[r²SCAN] amorphous In-Ga-Zn oxide (In:Ga:Zn = 4:2:3), In atom (bonded to 6 O at 2.11 to 2.42 Å), defect-free, quenched sample 4 (remark: such values missed their lab check, which had only other elements; a learned potential made the glass): quadrupole coupling C_Q of ¹¹⁵In = 265 MHz, field-gradient asymmetry η = 0.24
[LAK on r²SCAN geometries] amorphous-phase In2O3, In atom (bonded to 6 O; 3.72 Å from the defect) at an O vacancy holding one H (charge +1; as H on metal; the missing O was bonded to 4 In; nearest metals In at 1.9 Å, In at 2.2 Å, In at 2.3 Å, In at 2.5 Å and In at 3.7 Å) (remark: such values missed their lab check, which had only other elements; a learned potential made the glass): quadrupole coupling C_Q of ¹¹⁵In = -130 MHz
[LAK on r²SCAN geometries] amorphous InGaZnO4 (cooled at 3 K/ps), In atom (bonded to 4 O; 3.42 Å from the defect) at interstitial H (charge -1; as H on metal; nearest metals Ga at 1.6 Å, Zn at 2.0 Å, Ga at 2.7 Å, Ga at 2.8 Å and Zn at 3.0 Å) (remark: such values missed their lab check, which had only other elements; a learned potential made the glass; usually not the lowest form at this charge): quadrupole coupling C_Q of ¹¹⁵In = -258 MHz
[r²SCAN] amorphous In-Ga-Zn oxide (In:Ga:Zn = 10:1:1), In atom (bonded to 6 O; to 5 O without the defect; 3.98 Å from the defect) at interstitial H (charge -1; as H on metal; nearest metals In at 1.7 Å, In at 2.2 Å, Zn at 2.3 Å, Zn at 3.4 Å and In at 3.5 Å) (remark: such values missed their lab check, which had only other elements; a learned potential made the glass; usually not the lowest form at this charge; includes a lasting rearrangement of the glass): quadrupole coupling C_Q of ¹¹⁵In = -311 MHz, field-gradient asymmetry η = 0.85
[r²SCAN] amorphous In-Ga-Zn oxide (In:Ga:Zn = 3:1:2), In atom (bonded to 4 O and 1 H; to 5 O without the defect; 2.05 Å from the defect) at an O vacancy holding one H (charge +1; as H on metal; the missing O was bonded to 3 In; nearest metals In at 2.1 Å, In at 2.2 Å, In at 2.6 Å, Zn at 3.3 Å and Zn at 3.5 Å) (remark: such values missed their lab check, which had only other elements; a learned potential made the glass): quadrupole coupling C_Q of ¹¹⁵In = 281 MHz, field-gradient asymmetry η = 0.62
[r²SCAN] amorphous In-Ga-O with In:Ga = 1:2, In atom (bonded to 5 O; to 6 O without the defect; 3.56 Å from the defect) at an O vacancy holding two H (charge 0; as two H on metals; the missing O was bonded to 4 Ga; nearest metals Ga at 1.6 Å, Ga at 2.1 Å, Ga at 2.3 Å, Ga at 2.3 Å and Ga at 3.2 Å) (remark: such values missed their lab check, which had only other elements; a learned potential made the glass): quadrupole coupling C_Q of ¹¹⁵In = 204 MHz, field-gradient asymmetry η = 0.87
[LAK on r²SCAN geometries] amorphous In-Zn-O with In:Zn = 1:2, In atom (with a share of the trapped electrons; neighbours O at 2.17, 2.19, 2.28, 2.28 and 2.41 Å; nearest metal Zn at 2.83 Å; 2.04 Å from the defect) at an O vacancy (charge 0; the missing O was bonded to 2 In and 3 Zn; nearest metals Zn at 2.0 Å, In at 2.0 Å, Zn at 2.1 Å, In at 2.2 Å and Zn at 2.5 Å) (remark: such values missed their lab check, which had only other elements; a learned potential made the glass; it may ionize in a larger cell): quadrupole coupling C_Q of ¹¹⁵In = -210 MHz, field-gradient asymmetry η = 0.74
[LAK on r²SCAN geometries] amorphous In-Ga-Zn oxide (In:Ga:Zn = 3:1:1), In atom (bonded to 6 O; to 7 O without the defect; 3.92 Å from the defect) at an O vacancy (charge +2; the missing O was bonded to 2 In and 2 Zn; nearest metals In at 2.0 Å, Zn at 2.3 Å, Zn at 2.3 Å, In at 3.0 Å and Zn at 3.4 Å) (remark: such values missed their lab check, which had only other elements; a learned potential made the glass; includes a lasting rearrangement of the glass): quadrupole coupling C_Q of ¹¹⁵In = 330 MHz
[r²SCAN] a-In–Ga–Zn–O with cation ratio In:Ga:Zn = 4:1:1, In atom (bonded to 6 O; 3.78 Å from the defect) (the lower in coupling of 2 such) at an O vacancy holding two H (charge +2; as one H on metal and a hydroxyl; the missing O was bonded to 2 In, 1 Ga and 1 Zn; nearest metals In at 1.6 Å, Ga at 2.4 Å, In at 2.5 Å, Zn at 2.8 Å and In at 3.7 Å) (remark: such values missed their lab check, which had only other elements; a learned potential made the glass): quadrupole coupling C_Q of ¹¹⁵In = -128 MHz, field-gradient asymmetry η = 0.81
[LAK on r²SCAN geometries] amorphous In-Ga-Zn oxide (In:Ga:Zn = 1:1:4), In atom (with a share of the trapped electrons; neighbours O at 2.13, 2.13 and 2.14 Å; nearest metal In at 2.76 Å; 3.46 Å from the defect) at interstitial H (charge -1; as a hydroxyl; nearest metals Zn at 2.4 Å, Zn at 2.4 Å, Ga at 3.1 Å, In at 3.4 Å and Ga at 3.4 Å) (remark: such values missed their lab check, which had only other elements; a learned potential made the glass; metals trap two of the electrons, and in HSE06 such forms are almost never as stable as charge +1): quadrupole coupling C_Q of ¹¹⁵In = -366 MHz, field-gradient asymmetry η = 0.36
[LAK on r²SCAN geometries] a-In–Ga–Zn–O with cation ratio In:Ga:Zn = 2:1:1, In atom (bonded to 5 O; to 6 O without the defect; 2.68 Å from the defect) at interstitial H (charge -1; as a hydroxyl; nearest metals In at 2.7 Å, In at 2.8 Å, In at 2.9 Å, Ga at 2.9 Å and Ga at 2.9 Å) (remark: such values missed their lab check, which had only other elements; a learned potential made the glass; metals trap two of the electrons, and in HSE06 such forms are almost never as stable as charge +1; includes a lasting rearrangement of the glass): quadrupole coupling C_Q of ¹¹⁵In = -348 MHz
[LAK on r²SCAN geometries] a-In–Ga–Zn–O with cation ratio In:Ga:Zn = 5:1:3, In atom (bonded to 6 O at 2.13 to 2.39 Å), defect-free, quenched sample 2 (remark: such values missed their lab check, which had only other elements; a learned potential made the glass): quadrupole coupling C_Q of ¹¹⁵In = -136 MHz
[HSE06 on r²SCAN geometries] a-In–Ga–Zn–O with cation ratio In:Ga:Zn = 5:1:6, In atom (bonded to 4 O at 2.03 to 2.10 Å), defect-free, quenched sample 4 (remark: such values missed their lab check, which had only other elements; a learned potential made the glass): quadrupole coupling C_Q of ¹¹⁵In = 206 MHz
[LAK on r²SCAN geometries] amorphous In-Ga oxide (In:Ga = 1:1), In atom (bonded to 6 O; 3.68 Å from the defect) at an O vacancy (charge 0; the missing O was bonded to 2 In and 1 Ga; nearest metals Ga at 1.7 Å, In at 1.9 Å, In at 2.0 Å, Ga at 3.7 Å and In at 3.7 Å) (remark: such values missed their lab check, which had only other elements; a learned potential made the glass; the structure isn't a minimum in HSE06; the sign means little, as η is near 1): quadrupole coupling C_Q of ¹¹⁵In = 150 MHz
[LAK on r²SCAN geometries] amorphous In-Ga-O with In:Ga = 2:1, In atom (bonded to 6 O; 3.44 Å from the defect) at an O vacancy holding one H (charge +1; as H on metal; the missing O was bonded to 2 In and 1 Ga; nearest metals In at 2.0 Å, In at 2.1 Å, Ga at 2.8 Å, In at 3.1 Å and Ga at 3.2 Å) (remark: such values missed their lab check, which had only other elements; a learned potential made the glass; includes a lasting rearrangement of the glass): quadrupole coupling C_Q of ¹¹⁵In = 150 MHz
[HSE06 on r²SCAN geometries] amorphous In-Zn-O with In:Zn = 1:3, In atom (bonded to 5 O; 3.26 Å from the defect) at interstitial H (charge -1; as H on metal; nearest metals Zn at 1.7 Å, Zn at 1.7 Å, Zn at 2.5 Å, Zn at 2.7 Å and Zn at 2.8 Å) (remark: such values missed their lab check, which had only other elements; a learned potential made the glass; usually not the lowest form at this charge): quadrupole coupling C_Q of ¹¹⁵In = -278 MHz
[LAK on r²SCAN geometries] a-In–Ga–Zn–O with cation ratio In:Ga:Zn = 2:3:1, In atom (bonded to 6 O; 3.67 Å from the defect) at interstitial H (charge -1; as a hydroxyl; nearest metals Ga at 2.5 Å, In at 2.5 Å, Ga at 2.6 Å, Ga at 3.0 Å and Ga at 3.0 Å) (remark: such values missed their lab check, which had only other elements; a learned potential made the glass; it may ionize in a larger cell; metals trap two of the electrons, and in HSE06 such forms are almost never as stable as charge +1): quadrupole coupling C_Q of ¹¹⁵In = 308 MHz
[r²SCAN] amorphous In-Ga oxide (In:Ga = 3:1), In atom (with a share of the trapped electrons; neighbours O at 2.05, 2.19, 2.28 and 2.57 Å; nearest metal Ga at 2.56 Å; 3.24 Å from the defect) at interstitial H (charge -1; as a hydroxyl; nearest metals In at 2.7 Å, In at 2.7 Å, In at 2.7 Å, Ga at 2.8 Å and In at 3.2 Å) (remark: such values missed their lab check, which had only other elements; a learned potential made the glass; metals trap two of the electrons, and in HSE06 such forms are almost never as stable as charge +1; includes a lasting rearrangement of the glass): quadrupole coupling C_Q of ¹¹⁵In = -518 MHz, field-gradient asymmetry η = 0.22
[HSE06 on r²SCAN geometries] a-In–Ga–Zn–O with cation ratio In:Ga:Zn = 1:1:2, In atom (bonded to 5 O at 2.07 to 2.22 Å), defect-free, quenched sample 3 (remark: such values missed their lab check, which had only other elements; a learned potential made the glass): quadrupole coupling C_Q of ¹¹⁵In = -174 MHz
[r²SCAN] a-In–Ga–Zn–O with cation ratio In:Ga:Zn = 1:4:1, In atom (bonded to 5 O; 3.33 Å from the defect) at interstitial H (charge -1; as H on metal; nearest metals Ga at 1.6 Å, Zn at 2.5 Å, Ga at 2.7 Å, In at 2.9 Å and In at 3.3 Å) (remark: such values missed their lab check, which had only other elements; a learned potential made the glass; usually not the lowest form at this charge): quadrupole coupling C_Q of ¹¹⁵In = 210 MHz, field-gradient asymmetry η = 0.29
[LAK on r²SCAN geometries] amorphous In-Zn-O with In:Zn = 2:1, In atom (neighbours O at 2.04, 2.11, 2.21 and 2.36 Å; H at 1.82 Å; nearest metal Zn at 3.10 Å; 1.82 Å from the defect) at interstitial H (charge -1; as H on metal; nearest metals In at 1.8 Å, In at 2.1 Å, In at 2.7 Å, Zn at 3.1 Å and Zn at 3.4 Å) (remark: such values missed their lab check, which had only other elements; a learned potential made the glass; usually not the lowest form at this charge): quadrupole coupling C_Q of ¹¹⁵In = -375 MHz, field-gradient asymmetry η = 0.31
[LAK on r²SCAN geometries] amorphous In-Zn-O with In:Zn = 1:5, In atom (with a share of the trapped electrons; neighbours O at 2.19, 2.22, 2.26 and 2.26 Å; nearest metal Zn at 2.78 Å; 1.53 Å from the defect) at an O vacancy (charge 0; the missing O was bonded to 3 In and 2 Zn; nearest metals In at 1.5 Å, Zn at 2.2 Å, Zn at 2.3 Å, In at 2.6 Å and In at 2.6 Å) (remark: such values missed their lab check, which had only other elements; a learned potential made the glass; the sign means little, as η is near 1): quadrupole coupling C_Q of ¹¹⁵In = -97 MHz, field-gradient asymmetry η = 0.76
[HSE06 on r²SCAN geometries] amorphous In-Zn-O with In:Zn = 1:1, In atom (with a share of the trapped electrons; neighbours O at 2.15, 2.17, 2.28 and 2.40 Å; nearest metal In at 2.83 Å; 1.9 Å from the defect) at an O vacancy (charge 0; the missing O was bonded to 3 In; nearest metals In at 1.8 Å, In at 1.9 Å, In at 2.7 Å, Zn at 3.0 Å and Zn at 3.3 Å) (remark: such values missed their lab check, which had only other elements; a learned potential made the glass): quadrupole coupling C_Q of ¹¹⁵In = -264 MHz, field-gradient asymmetry η = 0.56
[HSE06 on r²SCAN geometries] a-In–Ga–Zn–O with cation ratio In:Ga:Zn = 3:2:1, In atom (bonded to 5 O; to 6 O without the defect; 2.34 Å from the defect) at an O vacancy (charge +2; the missing O was bonded to 3 In and 1 Ga; nearest metals Ga at 2.1 Å, In at 2.3 Å, In at 2.4 Å, In at 2.8 Å and Zn at 2.9 Å) (remark: such values missed their lab check, which had only other elements; a learned potential made the glass; includes a lasting rearrangement of the glass): quadrupole coupling C_Q of ¹¹⁵In = 270 MHz